Calculated properties

Sc-Au-Sn compound Sc3Au2Sn3 (space group P-62m, No. 189) by hybrid DFT (HSE06) (remark: doubtful: it includes the strain energy of another functional's geometry) => formation energy -0.69 eV per atom
VGeP (space group P4/nmm, No. 129) by revTPSS (remark: doubtful: it includes the strain energy of another functional's geometry) => formation energy -0.40 eV per atom